Computed values

- interstitial H near the interface of amorphous Al2O3 on ZnO(11-20), 2.3 Å into the ZnO from interface 1, bonded to 1 O at charge +1, bonded to 2 Zn at charge -1: HISS (remark: one site in one model; a metastable level in HSE06; the same calculation in HSE06 missed its lab check) transition level above valence band of ZnO (0/-1) 2.01 eV